{"formula": "MgZn5O6", "sg": "P3m1, No. 156", "case": "N substituting for O (NO) (site 2 of 6), 1/18 substitution", "xc": "PBE", "lattice constant a [Å]": 3.283, "lattice constant c [Å]": 15.88, "mean distance from the doped site to its 4 nearest neighbours [Å]": 1.955, "change in volume per atom [%]": -0.100}